Computed values

Compound	Space group	Case	Functional	Remark	Quadrupole coupling eQVzz/h of ⁶⁹Ga [MHz]	Net spin on the atom (in its Voronoi cell) [electrons]
wurtzite GaN	P63mc	Ru on Ga's site, charge -1, spin 2, about Cs symmetry, nucleus: Ga with 4 N at 1.90 to 1.96 Å, 3.24 Å from the atom with the most spin, mean of 2 alike	DD-PBE0 on HSE06 geometries	the ground state is unsure	-10.8	0.009
β-Ga2O3	C2/m, monoclinic	mercury substitutional on gallium (Hg(Ga)), charge +1, spin 1, on the Ga site with 6 O at a mean 2.00 Å, about Cs symmetry, nucleus: Ga with 6 O at 1.92 to 2.08 Å, 3.14 Å from the atom with the most spin, mean of 2 alike	PBEsol on HSE06 geometries	-	5.04	-0.002